DFT results

Sc2InN3 (P-3m1), hafnium atom occupying a scandium lattice site (site 1 of 2), 1 in 12 / DFT-PBEsol / calculated maximum gap around the Fermi energy: 0.417 eV / calculated HOMO-LUMO gap: 0.000 eV
paraguanajuatite (bismuth triselenide), freestanding sheet, 1 layer / DFT (LDA) / average electron effective mass: 0.11 m_0
SnSi5Ge6 (P3m1), neutral germanium vacancy defect (site 4 of 6), 36-atom cell, from the pure elements / PET-OMat-S (machine-learned potential) / E_f: 2.80 eV
Li4PCl (R-3m) / LAK / average electron effective mass: 0.43 m_0
ordered Ni2PtGe0.5Si2.5 (Pm) / SevenNet-0 (machine-learned potential) / bulk modulus: 152 GPa
PtSSe (P2/m) / GFN1-xTB (tight binding) / average DOS within approximately ±0.4 eV of the Fermi level: 0.325 states/eV per atom
(001) rock-salt lithium bromide surface, 13.5 Å film / DFT-PBEsol / calculated E_gap: 4.92 eV; vs experiment: bulk LiBr (NaCl structure, Fm-3m): band gap = 7.6 eV
HfSnO4 (Cmmm), fluorine atom occupying an oxygen lattice site (next to 2 Hf and 1 Sn), 1 in 16 / DFT-PBE / ΔE_sub: 0.47 eV